First-principles data

Compound  Symmetry  System  Theory  Result
zinc-blende HgSe  -  substitutional Co impurity at the Hg site (Co_{Hg}), 12.5% Co doping  r2SCAN  length of lattice vector a 6.102 Å; mean dopant–neighbour distance over the 4 closest atoms 2.463 Å; relative change in volume per atom -3.909 %
Al3 In2 Rh1 Y3  P31m  -  r2SCAN  length of lattice vector a 7.161 Å; cell parameter along the c axis 4.418 Å
Fe4 Nb1 Rh1  F-43m  -  PBEsol  length of lattice vector a 6.624 Å
Al3 As1 P1 Sb1  C222  substitutional N impurity at the As site (N_{As}), 12.5% N doping  HSE06  length of lattice vector a 5.708 Å; lattice constant b 17.12 Å; cell parameter along the c axis 5.711 Å; mean dopant–neighbour distance over the 4 closest atoms 2.012 Å; relative change in volume per atom -3.228 %
Al2 Ga4 P3 Sb3  Pm  -  r2SCAN  length of lattice vector a 7.117 Å; lattice constant b 4.106 Å; cell parameter along the c axis 10.08 Å
Ge12 Si3 Sn1  Pm  substitutional P impurity at the Ge site (P_{Ge}) (site 12 of 12), substitution level 1/24  PBEsol  length of lattice vector a 7.006 Å; lattice constant b 4.024 Å; cell parameter along the c axis 13.29 Å; mean dopant–neighbour distance over the 4 closest atoms 2.468 Å; relative change in volume per atom 0.140 %
C1 N2 Na2  C2/m  -  HSE06  length of lattice vector a 5.014 Å; lattice constant b 4.984 Å; cell parameter along the c axis 5.610 Å; theoretical density 2.182 g/cm^3; average nearest-neighbor distance 1.699 Å; lattice angle β of the conventional cell 111.0 °
Ac1 La1 Rb2 S4  P2/m  substitutional I impurity at the S site (I_{S}) (next to 2 Ac, 1 La and 3 Rb), substitution level 1/16  r2SCAN  length of lattice vector a 7.628 Å; lattice constant b 4.397 Å; cell parameter along the c axis 8.138 Å; mean dopant–neighbour distance over the 6 closest atoms 3.406 Å; relative change in volume per atom 1.357 %
Au4 Sn1 Sr1  F-43m  substitutional Ba impurity at the Sr site (Ba_{Sr}), substitution level 1/4  r2SCAN  length of lattice vector a 8.060 Å; mean dopant–neighbour distance over the 16 closest atoms 3.435 Å; relative change in volume per atom 1.400 %
LT-TiPtGe  -  substitutional Zn impurity at the Ti site (Zn_{Ti}), substitution level 1/8  r2SCAN  length of lattice vector a 5.954 Å; mean dopant–neighbour distance over the 4 closest atoms 2.615 Å; relative change in volume per atom 0.226 %
As7 Ga2 In5  P1  substitutional Te impurity at the As site (Te_{As}) (site 7 of 7), substitution level 1/14  r2SCAN  length of lattice vector a 4.289 Å; lattice constant b 7.370 Å; cell parameter along the c axis 12.80 Å; mean dopant–neighbour distance over the 4 closest atoms 2.832 Å; relative change in volume per atom 3.050 %
La1 P1 Pd5  P4/mmm  -  r2SCAN  length of lattice vector a 4.086 Å; cell parameter along the c axis 7.189 Å